Computed values

With r²SCAN + SOC, we obtain for germanium monoxide [I4/m] a hole-band spin splitting of 0.00 meV, a linear-in-k valence-band spin-splitting parameter of 0.00 eV Å, a CB spin splitting of 0.00 meV and a linear spin-splitting coefficient of the conduction band of 0.00 eV Å.
With r²SCAN + SOC, we obtain for the cesium barium bromide Cs₆BaBr₈ [R-3] a hole-band spin splitting of 0.00 meV, a linear-in-k valence-band spin-splitting parameter of 0.00 eV Å, a CB spin splitting of 0.00 meV and a linear spin-splitting coefficient of the conduction band of 0.00 eV Å.
Calculations on the potassium thorium tin sulfide K₂ThSnS₄ [P2/m] with r²SCAN + SOC yield a hole-band spin splitting of 0.00 meV, a linear-in-k valence-band spin-splitting parameter of 0.00 eV Å, a CB spin splitting of 0.00 meV and a linear spin-splitting coefficient of the conduction band of 0.00 eV Å.
With r²SCAN + SOC, we obtain for GaH₂Cl₃ [Cmcm] a hole-band spin splitting of 0.00 meV, a linear-in-k valence-band spin-splitting parameter of 0.00 eV Å, a CB spin splitting of 0.00 meV and a linear spin-splitting coefficient of the conduction band of 0.00 eV Å.